r2SCAN meta-GGA run on DyMo2Fe10 [Immm] finished: spin-spiral stabilization energy relative to the most stable collinear configuration = 0.0 meV per magnetic atom, angle away from parallel or antiparallel alignment for the spiral's nearest rotating spins = 0.00 deg, twist rate of the spin spiral = 0 ° per nm
r2SCAN meta-GGA run on L10 manganese aluminum finished: spin-spiral stabilization energy relative to the most stable collinear configuration = 0.0 meV per magnetic atom, twist rate of the spin spiral = 0 ° per nm, angle away from parallel or antiparallel alignment for the spiral's nearest rotating spins = 0.00 deg, fraction of the spin-twist energy cost canceled by competing exchange interactions = 50 %
r2SCAN meta-GGA run on WFe₆O₁₂ [R3̄, #148] finished: spin-spiral stabilization energy relative to the most stable collinear configuration = 4.9 meV per magnetic atom, twist rate of the spin spiral = 306 ° per nm, spin-spiral period length 2π/q = 12 Å, angle away from parallel or antiparallel alignment for the spiral's nearest rotating spins = 79 deg
r2SCAN+U run on CrMgCuLiO₄ [P2/m, #10] finished: spin-spiral stabilization energy relative to the most stable collinear configuration = 1.4 meV per magnetic atom, twist rate of the spin spiral = 263 ° per nm, spin-spiral period length 2π/q = 14 Å, angle away from parallel or antiparallel alignment for the spiral's nearest rotating spins = 76 deg
r2SCAN+U run on MoLuO₄ [C2/c, #15] finished: spin-spiral stabilization energy relative to the most stable collinear configuration = 0.0 meV per magnetic atom, angle away from parallel or antiparallel alignment for the spiral's nearest rotating spins = 0.00 deg, twist rate of the spin spiral = 0 ° per nm
r2SCAN+U run on Mn₂O₄H [Pm, #6] finished: spin-spiral stabilization energy relative to the most stable collinear configuration = 0.0 meV per magnetic atom, twist rate of the spin spiral = 0 ° per nm, angle away from parallel or antiparallel alignment for the spiral's nearest rotating spins = 0.00 deg, fraction of the spin-twist energy cost canceled by competing exchange interactions = 115 %
r2SCAN+U run on CaMg7V6O14 [R-3] finished: spin-spiral stabilization energy relative to the most stable collinear configuration = 5.4 meV per magnetic atom, twist rate of the spin spiral = 315 ° per nm, spin-spiral period length 2π/q = 11 Å, angle away from parallel or antiparallel alignment for the spiral's nearest rotating spins = 79 deg
r2SCAN meta-GGA run on Co₂MnB₄ [Immm, #71] finished: spin-spiral stabilization energy relative to the most stable collinear configuration = 0.0 meV per magnetic atom, twist rate of the spin spiral = 0 ° per nm, angle away from parallel or antiparallel alignment for the spiral's nearest rotating spins = 0.00 deg